Simulation summary

Calculations on the overall reaction 5 Ti[CH<sub>3</sub>CH(CH<sub>3</sub>)O]4(g) + 6 Si<sub>2</sub>Cl<sub>6</sub>(g) → Ti<sub>5</sub>Si<sub>3</sub>(s) + 9 SiCl<sub>4</sub>(g) + 20 CH<sub>3</sub>C(CH<sub>3</sub>)O(g) + 10 H<sub>2</sub>(g) with ωB97M(2) with measured sublimation enthalpies and rev-vdW-DF2's formation energy of the solid (remark: the same calculation in ωB97M-V missed its lab check) yield a Δ<sub>r</sub>H(298 K) of 24.63 eV.

Calculations on the reaction Ru(chd)(CO)3(g) + 3 H2O(g) → Ru(s) + C6H6(g) + 3 CO2(g) + 4 H2(g) (chd: 1,3-cyclohexadiene) with ωB97M(2) with measured sublimation enthalpies (remark: the same calculation in ωB97M-V missed its lab check) yield a Δ<sub>r</sub>H(298 K) of 0.67 eV.

Calculations on the reaction Mo(C<sub>6</sub>H<sub>6</sub>)<sub>2</sub>(g) + 2 SiH<sub>3</sub>CH<sub>3</sub>(g) → MoSi<sub>2</sub>(cr) + 2 C<sub>6</sub>H<sub>6</sub>(g) + C<sub>2</sub>H<sub>4</sub>(g) + 4 H<sub>2</sub>(g) with ωB97M-V with measured sublimation enthalpies and rev-vdW-DF2's formation energy of the solid (remark: this method missed its lab check) yield a Δ<sub>r</sub>H(298 K) of -2.06 eV.

Calculations on the reaction Co(Me-amd)2(g) + 4 Zn(C2H5)2(g) → Co(s) + 4 Zn(g) + 10 C2H4(g) + 4 HCN(g) + 7 H2(g) (Me-amd: N,N'-dimethylacetamidinate) with ωB97M-V with measured sublimation enthalpies (remark: this method missed its lab check) yield a Δ<sub>r</sub>H(298 K) of 13.55 eV.

With ωB97M-V with measured sublimation enthalpies and rev-vdW-DF2's formation energy of the solid, we obtain for the reaction Ti(CH3CH(CH3)O)4(g) + 3 Al(CH3)3(g) → Al3Ti(s) + 4 CH3CHCH2(g) + 5/3 CH3CCH(g) + 4 CO(g) + 73/6 H2(g) (remark: this method missed its lab check) a Δ<sub>r</sub>H(298 K) of 15.65 eV.

With ωB97M-V with measured sublimation enthalpies, we obtain for the reaction 1/2 [Al(N(CH3)2)3]2(g) + 1/2 [Cu(Me-amd)]2(g) → Cu(s) + Al(N(CH3)2)2(Me-amd)(g) + CH3NCH2(g) + 1/2 H2(g) (Me-amd: N,N'-dimethylacetamidinate) (remark: this method missed its lab check) a Δ<sub>r</sub>H(298 K) of 0.53 eV.

Calculations on the reaction ScCp3(g) + 3 Al(CH3CH(CH2)CH3)3(g) → Al3Sc(s) + 3 CpH(g) + 3 CH3CH(CH3)CH3(g) + 6 CH3C(CH2)CH3(g) with CCSD(T) with measured sublimation enthalpies and rev-vdW-DF2's formation energy of the solid yield a Δ<sub>r</sub>H(298 K) of 3.69 eV.

Calculations on the reaction MoCp2Cl2(g) + 2 Al(CH3)3(g) → Mo(s) + 2 Al(CH3)2Cl(g) + 2 CpH(g) + 1/2 CH3CCH(g) + 1/2 CH4(g) with ωB97M(2) with measured sublimation enthalpies (remark: the same calculation in ωB97M-V missed its lab check) yield a Δ<sub>r</sub>H(298 K) of -0.19 eV.

Calculations on the reaction 2 Ni(PF3)4(g) + 3/2 [AlCl3]2(g) + 9/2 H2(g) → Ni2Al3(s) + 8 PF3(g) + 9 HCl(g) with ωB97M-V with measured sublimation enthalpies and rev-vdW-DF2's formation energy of the solid (remark: this method missed its lab check) yield a Δ<sub>r</sub>H(298 K) of 10.40 eV.

With ωB97M-V with measured sublimation enthalpies, we obtain for the reaction Ni(acac)2(g) + CH3CH2OH(g) → Ni(s) + 2 Hacac(g) + CH2CHOH(g) (Hacac: acetylacetone (enol), acac: acetylacetonate) (remark: this method missed its lab check) a Δ<sub>r</sub>H(298 K) of 0.55 eV.

Calculations on the reaction Ni(iPr-amd)2(g) + 2 SiH3N(CH3)2(g) → NiSi2(s) + 7 C2H4(g) + 6 HCN(g) + 9 H2(g) (iPr-amd: N,N'-diisopropylacetamidinate) with ωB97M-V with measured sublimation enthalpies and rev-vdW-DF2's formation energy of the solid (remark: this method missed its lab check) yield a Δ<sub>r</sub>H(298 K) of 13.48 eV.

With ωB97M(2) with measured sublimation enthalpies and rev-vdW-DF2's formation energy of the solid, we obtain for the reaction Ni(iPr-amd)2(g) + SiH4(g) → NiSi(s) + 2 CH3CH(CH3)NCHCH3(g) + 4/3 CH3CCH(g) + 2 HCN(g) + 13/3 H2(g) (iPr-amd: N,N'-diisopropylacetamidinate) (remark: the same calculation in ωB97M-V missed its lab check) a Δ<sub>r</sub>H(298 K) of 4.74 eV.

With CCSD(T) with measured sublimation enthalpies, we obtain for the reaction Rh(EtCp)(chd)(g) + 69/2 O3(g) → Rh(s) + 13 CO2(g) + 69/2 O2(g) + 17/2 H2O(g) (chd: 1,3-cyclohexadiene) a Δ<sub>r</sub>H(298 K) of -129.67 eV.

With CCSD(T) with measured sublimation enthalpies and rev-vdW-DF2's formation energy of the solid, we obtain for the reaction Sc(Me-amd)Cp2(g) + SiH3Cl(g) → ScSi(s) + 5/2 CpH(g) + 3/2 HCN(g) + 9/4 H2(g) + 1/4 N2(g) + HCl(g) (Me-amd: N,N'-dimethylacetamidinate) a Δ<sub>r</sub>H(298 K) of 5.90 eV.

With ωB97M-V with measured sublimation enthalpies and rev-vdW-DF2's formation energy of the solid, we obtain for the reaction TiI4(g) + 3/2 Si3H8(g) → TiSi2(s) + SiI4(g) + 3 H2(g) + 3/2 SiH4(g) (remark: this method missed its lab check) a Δ<sub>r</sub>H(298 K) of -1.90 eV.